1. neighbouring Ga_B + V_N pair in unsupported monolayer h-BN: dielectric-dependent range-separated hybrid r2SCAN (remark: such values missed their lab check) transition level above valence band (+1/0) 2.93 eV, transition level relative to the vacuum level (+1/0) -4.92 eV, transition level above valence band (0/-1) 5.73 eV, transition level relative to the vacuum level (0/-1) -2.11 eV
2. Gd-doped tetragonal (P42/nmc) ZrO₂ with Gd on 6.25% of cation sites and compensating vacancies on 1.56% of O sites, on a (111) polar-phase template at +3% epitaxial strain, in its own energetically favored orientation, one Zr₃₀Gd₂O₆₃ quasirandom configuration: DFT (r2SCAN) (remark: the same calculation in r2SCAN+rVV10 missed its lab check; the tetragonal cell is distorted, and is tetragonal only on average) energy relative to the monoclinic film 14.8 meV per formula unit
3. amorphous InGaZnO₄, Ga atom (bonded to 4 O; 3.90 Å from the defect) at an O vacancy (charge 0; the missing O was bonded to 1 In and 2 Zn; nearest metals Zn at 1.9 Å, In at 1.9 Å, Zn at 2.3 Å, Ga at 2.8 Å and Ga at 3.0 Å): DFT (r2SCAN) (remark: such values missed their lab check; a learned potential made the glass) quadrupole coupling C_Q of ⁷¹Ga 11.3 MHz, field-gradient asymmetry η 0.36
4. gaseous IrCl3(NH2), name: amidotrichloroiridium: binary-encounter-Bethe (BEB) theory on Hartree-Fock orbitals with an ωB97M-V threshold (remark: not checked against measurements; Hartree-Fock's electronic state may differ from DFT's) total electron-impact ionization cross section at 70 eV 16.2 Å², total electron-impact ionization cross section at 100 eV 15.8 Å², total electron-impact ionization cross section at 200 eV 12.6 Å², total electron-impact ionization cross section at 500 eV 7.43 Å², total electron-impact ionization cross section at 1000 eV 4.51 Å²